## HfZrO4 (space group Pc), C on O's site next to La on Zr's site, an ordered alloy, in its lowest form at each charge
HSE06 results
remark: not checked against measurements
relaxation volume at charge -1, Fermi level at the top of the valence band: 16.3 Å³
ΔV_rel (q = -1, E_F = E_C): 14.6 Å³
biaxial strain coefficient of the formation energy ((001) plane, tensile strain positive) in charge state -1, Fermi energy at the valence-band maximum: -200 meV/%
linear coefficient of E_f(ε) for uniaxial stress in the [100] direction, ε > 0 in tension, charge state -1, ε_F at the VBM: -89 meV/%

## wurtzite ZnO (space group P63mc), Ag on Zn's site, in its lowest form at each charge
HSE06 results
remark: not checked against measurements
relaxation volume at charge -1, Fermi level at the top of the valence band: 7.5 Å³
ΔV_rel (q = -1, E_F = E_C): 4.9 Å³
biaxial strain coefficient of the formation energy ((001) plane, tensile strain positive) in charge state -1, Fermi energy at the valence-band maximum: -60 meV/%
linear coefficient of E_f(ε) for uniaxial stress in the [100] direction, ε > 0 in tension, charge state -1, ε_F at the VBM: -17 meV/%

## Co (cobalt metal) (space group Fm-3m, cubic), Br interstitial, ferromagnetic, most stable configuration, Br surrounded by 6 Co atoms, Co lattice allowed to relax
RPBE results
remark: rough, from a coarse k-mesh
relaxation volume ΔV_rel: 25.6 Å³

## cubic zinc monosulfide, H-Na pair (Hᵢ–Na_Zn), ground-state structure at each charge state q
HSE06 results
remark: the pair may not be bound; not checked against measurements
relaxation volume at charge -2, Fermi level at the top of the valence band: 16.9 Å³
ΔV_rel (q = -2, E_F = E_C): -3.3 Å³
biaxial strain coefficient of the defect formation energy ((001) plane, tensile positive), lowest value over all orientations, charge state -2, Fermi energy at the valence-band edge: -66 meV/%
maximum dE_f/dε over defect orientations for biaxial tensile strain in the (001) plane, q = -2, E_F at the VBM: -64 meV/%
lowest slope of formation energy vs. tensile strain among defect orientations, uniaxial stress along [110], charge -2, Fermi level at the valence band maximum: -40 meV/%
maximum strain derivative of the defect formation energy over orientations, uniaxial tension along [110], charge state -2, Fermi level at the VBM: -26 meV/%

## alpha-gallium mononitride, Be-B pair (Be_Ga–B_Ga), ground-state structure at each charge state q
DD-r2SCAN results
remark: the pair may not be bound; not checked against measurements
relaxation volume at charge -1, Fermi level at the top of the valence band: -19.2 Å³
ΔV_rel (q = -1, E_F = E_C): -25.2 Å³
biaxial strain coefficient of the formation energy ((001) plane, tensile strain positive) in charge state -1, Fermi energy at the valence-band maximum: 427 meV/%
lowest slope of formation energy vs. tensile strain among defect orientations, uniaxial stress along [100], charge -1, Fermi level at the valence band maximum: 137 meV/%
maximum strain derivative of the defect formation energy over orientations, uniaxial tension along [100], charge state -1, Fermi level at the VBM: 147 meV/%

## cubic boron monoarsenide (space group F-43m, cubic), Co interstitial, lowest-energy state along the hop path
PBEsol results
remark: not checked against measurements
relaxation volume at charge +1, Fermi level at the top of the valence band: 9.2 Å³
ΔV_rel (q = +1, E_F = E_C): 8.0 Å³

## diamond-cubic germanium, Re on a lattice site, ground-state structure at each charge state q
DD-r2SCAN results
relaxation volume at charge -1, Fermi level at the top of the valence band: -0.1 Å³
ΔV_rel (q = -1, E_F = E_C): -7.9 Å³
biaxial strain coefficient of the formation energy ((001) plane, tensile strain positive) in charge state -1, Fermi energy at the valence-band maximum: 1 meV/%
linear coefficient of E_f(ε) for uniaxial stress in the [110] direction, ε > 0 in tension, charge state -1, ε_F at the VBM: 0 meV/%

## Ti₂AlN (space group P6₃/mmc, hexagonal), F interstitial, lowest-energy site, F coordinated by 3 Al and 2 Ti
r2SCAN results
remark: rough, from a coarse k-mesh
relaxation volume ΔV_rel: 4.1 Å³

## elemental silicon-I, Cr-Zn pair (Crᵢ–Zn_Si), ground-state structure at each charge state q
HSE06 results
relaxation volume at charge -1, Fermi level at the top of the valence band: 9.8 Å³
ΔV_rel (q = -1, E_F = E_C): 12.6 Å³
biaxial strain coefficient of the formation energy ((001) plane, tensile strain positive) in charge state -1, Fermi energy at the valence-band maximum: -75 meV/%
lowest slope of formation energy vs. tensile strain among defect orientations, uniaxial stress along [110], charge -1, Fermi level at the valence band maximum: -41 meV/%
maximum strain derivative of the defect formation energy over orientations, uniaxial tension along [110], charge state -1, Fermi level at the VBM: -29 meV/%

## zinc blende aluminium arsenide (space group F-43m, cubic), H-Be pair (Hᵢ–Be_Al), ground-state structure at each charge state q
r2SCAN results
remark: not checked against measurements
defect relaxation volume for q = 0: -0.7 Å³
strain derivative of the formation energy in charge state 0 under tensile biaxial strain in the (001) plane: 4 meV/%
rate of change of the formation energy with uniaxial-stress tensile strain along [110], q = 0, lowest value over orientations: -11 meV/%
strain derivative of the defect formation energy for uniaxial stress along [110] (tensile strain positive), charge state 0, maximum over defect orientations: 15 meV/%

## m-hafnium(IV) oxide, N-In pair (N_O–In_Hf), ground-state structure at each charge state q
DD-r2SCAN results
remark: not checked against measurements
relaxation volume at charge +1, Fermi level at the top of the valence band: 5.0 Å³
ΔV_rel (q = +1, E_F = E_C): 6.2 Å³

## 2H-aluminium nitride, Zr-Hf pair (Zr_Al–Hf_Al), ground-state structure at each charge state q
HSE06 results
remark: not checked against measurements
relaxation volume at charge +1, Fermi level at the top of the valence band: 17.7 Å³
ΔV_rel (q = +1, E_F = E_C): 24.7 Å³
biaxial strain coefficient of the formation energy ((001) plane, tensile strain positive) in charge state +1, Fermi energy at the valence-band maximum: -302 meV/%
lowest slope of formation energy vs. tensile strain among defect orientations, uniaxial stress along [100], charge +1, Fermi level at the valence band maximum: -123 meV/%
maximum strain derivative of the defect formation energy over orientations, uniaxial tension along [100], charge state +1, Fermi level at the VBM: -84 meV/%